Computed values

Task: estimate the r2SCAN result for SiGe (F-43m) at a substitutional V doping level of 7.3×10²⁰ cm⁻³ (Si-site dopant fraction x = 3.12%) (long-range-ordered alloy, regularly spaced neutral dopants, constrained to the pristine r2SCAN cell, no SO coupling) (remark: the same calculation in HSE06 missed its lab check).
Answer: optical m* (undoped host, RBA, same hole density p) 0.317 m_0 and rigid-band unscreened plasma energy of the pristine host at equal hole density 1.78 eV

Q: What does r2SCAN give for arsenic-doped Si3Ge (P-4m2) containing 1.9×10²⁰ cm⁻³ of substitutional As_Si (0.521% of that sublattice) (ordered (non-random) alloy, ordered array of neutral dopants, site adjacent to 2 Si and 2 Ge atoms, undoped-host r2SCAN cell, site point group C2v, SOC off) (remark: the same calculation in HSE06 missed its lab check; another form is close in energy, and other methods may prefer it)?
A: The optical mass for the same number of electrons added to the frozen bands of the undoped host is 0.450 m_0 and the unscreened Drude plasma frequency of the pure host with equivalent rigid-band electron doping is 0.759 eV.

Q: What does LAK on r2SCAN geometries give for BN in the cubic F-43m structure with 1.56% of the B atoms replaced by Be (1.3×10²¹ cm⁻³) (periodic charge-neutral doping, pristine r2SCAN lattice constants, SOC not included) (remark: the same calculation in HSE06 missed its lab check)?
A: The optical m* (undoped host, RBA, same hole density p) is 0.695 m_0 and the rigid-band unscreened plasma energy of the pristine host at equal hole density is 1.62 eV.

Task: estimate the TASK on r2SCAN geometries result for heavily sulfur-doped BAs (F-43m, 1.1×10²¹ dopant atoms/cm³ on 3.12% of the arsenic sites) (periodic charge-neutral doping, pristine r2SCAN lattice constants, SOC not included) (remark: the same calculation in HSE06 missed its lab check).
Answer: optical mass for the same number of electrons added to the frozen bands of the undoped host 0.347 m_0 and unscreened Drude plasma frequency of the pure host with equivalent rigid-band electron doping 2.13 eV

Task: estimate the HSE06 on r2SCAN+rVV10 geometries result for rhenium-doped 2H-MoSe2 (P63/mmc) at a doping level of 6.7×10²⁰ atoms/cm³ (4.17% Mo-site substitution) (layered crystal in bulk form, neutral dopant superlattice, r2SCAN+rVV10 cell parameters of the undoped host, SOC excluded) (remark: this method missed its lab check; the sampled k-points may miss some valleys).
Answer: conductivity effective mass of the undoped host with an equal electron concentration in jellium 0.614 m_0 and intraband plasma frequency of the pure host at equal electron doping with a homogeneous neutralizing background 1.23 eV

Q: What does LAK on r2SCAN geometries give for Si3Ge (P-4m2) with Sb on 1.56% of the Ge sites (1.9×10²⁰ cm⁻³) (ordered alloy, periodic array of neutral dopants, at the undoped r2SCAN lattice, no spin-orbit coupling) (remark: the same calculation in HSE06 missed its lab check; the sampled k-points may miss some valleys)?
A: The conductivity effective mass of the undoped host with an equal electron concentration in jellium is 0.444 m_0 and the intraband plasma frequency of the pure host at equal electron doping with a homogeneous neutralizing background is 0.765 eV.

Task: estimate the TASK on r2SCAN geometries result for heavily carbon-doped GaP (F-43m, 1.5×10²¹ dopant atoms/cm³ on 6.25% of the phosphorus sites) (periodic charge-neutral doping, pristine r2SCAN lattice constants, SOC not included) (remark: the same calculation in HSE06 missed its lab check).
Answer: optical m* (undoped host, RBA, same hole density p) 0.461 m_0 and rigid-band unscreened plasma energy of the pristine host at equal hole density 2.15 eV

Q: What does LAK on r2SCAN geometries give for Se-substituted GaP (F-43m, 1.56% Se occupancy on the P site, 3.9×10²⁰ cm⁻³) (periodic charge-neutral doping, pristine r2SCAN lattice constants, SOC not included) (remark: the same calculation in HSE06 missed its lab check)?
A: The optical mass for the same number of electrons added to the frozen bands of the undoped host is 0.400 m_0 and the unscreened Drude plasma frequency of the pure host with equivalent rigid-band electron doping is 1.15 eV.

Q: What does r2SCAN give for Ge-substituted GaP (F-43m, 3.12% Ge occupancy on the P site, 7.7×10²⁰ cm⁻³) (periodic charge-neutral doping, pristine r2SCAN lattice constants, SOC not included) (remark: the same calculation in HSE06 missed its lab check)?
A: The optical m* (undoped host, RBA, same hole density p) is 0.456 m_0 and the rigid-band unscreened plasma energy of the pristine host at equal hole density is 1.53 eV.

Task: estimate the HSE06 on r2SCAN geometries result for silicon-doped α-Ga2O3 (R-3c), 3.12% Ga-site substitution, 1.3×10²¹ cm⁻³ (periodic charge-neutral doping, pristine r2SCAN lattice constants, SOC not included) (remark: this method missed its lab check).
Answer: optical mass for the same number of electrons added to the frozen bands of the undoped host 0.422 m_0 and unscreened Drude plasma frequency of the pure host with equivalent rigid-band electron doping 2.06 eV

Q: What does LAK on r2SCAN geometries give for SrTiO3 in the cubic Pm-3m structure with 4.17% of the O atoms replaced by Cl (2.1×10²¹ cm⁻³) (periodic charge-neutral doping, pristine r2SCAN lattice constants, SOC not included) (remark: the same calculation in HSE06 missed its lab check; forms that distort the whole host were lower)?
A: The optical mass for the same number of electrons added to the frozen bands of the undoped host is 0.818 m_0 and the unscreened Drude plasma frequency of the pure host with equivalent rigid-band electron doping is 1.88 eV.

Q: What does TASK on r2SCAN geometries give for C-doped InAlP2 (P4̅m2), 6.25% C_P, 1.4×10²¹ cm⁻³ (long-range-ordered alloy, regularly spaced neutral dopants, constrained to the pristine r2SCAN cell, no SO coupling) (remark: the same calculation in HSE06 missed its lab check)?
A: The m*h,opt of the undoped host at matched carrier density with jellium compensation is 0.684 m_0 and the unscreened plasma energy of the pristine host with as many holes and a uniform compensating background charge is 1.66 eV.

Q: What does TASK on r2SCAN geometries give for C-substituted AlAs (F-43m, 1.56% C occupancy on the As site, 3.4×10²⁰ cm⁻³) (periodic charge-neutral doping, pristine r2SCAN lattice constants, SOC not included) (remark: the same calculation in HSE06 missed its lab check)?
A: The optical m* (undoped host, RBA, same hole density p) is 0.539 m_0 and the rigid-band unscreened plasma energy of the pristine host at equal hole density is 0.934 eV.

Task: estimate the TASK on r2SCAN geometries result for Si-substituted AlP (F-43m, 3.12% Si occupancy on the Al site, 7.6×10²⁰ cm⁻³) (periodic charge-neutral doping, pristine r2SCAN lattice constants, SOC not included) (remark: the same calculation in HSE06 missed its lab check).
Answer: optical mass for the same number of electrons added to the frozen bands of the undoped host 0.405 m_0 and unscreened Drude plasma frequency of the pure host with equivalent rigid-band electron doping 1.61 eV

Q: What does LAK on r2SCAN geometries give for heavily zinc-doped AlAs (F-43m, 1.4×10²¹ dopant atoms/cm³ on 6.25% of the aluminum sites) (periodic charge-neutral doping, pristine r2SCAN lattice constants, SOC not included) (remark: the same calculation in HSE06 missed its lab check)?
A: The optical m* (undoped host, RBA, same hole density p) is 0.593 m_0 and the rigid-band unscreened plasma energy of the pristine host at equal hole density is 1.78 eV.

Task: estimate the LAK on r2SCAN+rVV10 geometries result for niobium-doped 2H-MoS2 (P63/mmc) at a doping level of 5.8×10²⁰ atoms/cm³ (3.12% Mo-site substitution) (layered crystal in bulk form, neutral dopant superlattice, r2SCAN+rVV10 cell parameters of the undoped host, SOC excluded) (remark: the same calculation in HSE06 missed its lab check).
Answer: optical m* (undoped host, RBA, same hole density p) 0.836 m_0 and rigid-band unscreened plasma energy of the pristine host at equal hole density 0.975 eV